First-principles data

CH2C(O)CHC* → CHC(O)CHC* + H* on Mo(110) / rev-vdW-DF2 / d(C–H) at the transition state for the bond being cleaved 1.64 Å / transition-state imaginary-mode wavenumber with immobile slab atoms, sign dropped 1057 cm-1 / net Bader charge of the adsorbate at the transition state -2.20 e / zero-point energy correction to the forward activation energy -0.16 eV
the reaction cyclo[CCH(O)CH2CH2CCHCH2CH2]* → cyclo[CCH(O)CH2CH2CCHCH2CH]* + H* on Rh(211) / rev-vdW-DF2 / d(C–H) at the transition state for the bond being cleaved 1.52 Å / transition-state imaginary-mode wavenumber with immobile slab atoms, sign dropped 833 cm-1 / net Bader charge of the adsorbate at the transition state -0.80 e / zero-point energy correction to the forward activation energy -0.13 eV
reaction Ru(PhEt)(chd)* + O* → Ru(cyclo[C(CHCH3)CHCHCHCHCH])(chd)* + OH* on Ru(10-11), PhEt: ethylbenzene, chd: 1,3-cyclohexadiene / rev-vdW-DF2 / d(C–H) at the transition state for the bond being cleaved 1.57 Å / H–O distance in the transition state, forming bond 1.08 Å / transition-state imaginary-mode wavenumber with immobile slab atoms, sign dropped 409 cm-1 / net Bader charge of the adsorbate at the transition state -0.79 e / zero-point energy correction to the forward activation energy -0.15 eV
the reaction Ir(MeCp)(cod)* → Ir(cyclo[CCH2CH2CHCHCH2CH2CH])(MeCp)* + H* on Ir(111) precovered with 5.6 NH per nm², 1.61 nm² cell, cod: 1,5-cyclooctadiene / rev-vdW-DF2 (remark: the layer has a lower arrangement that the search missed; the search may have missed a lower arrangement of the layer) / d(C–H) at the transition state for the bond being cleaved 1.72 Å / transition-state imaginary-mode wavenumber with immobile slab atoms, sign dropped 704 cm-1 / net Bader charge of the adsorbate at the transition state -0.03 e / zero-point energy correction to the forward activation energy -0.21 eV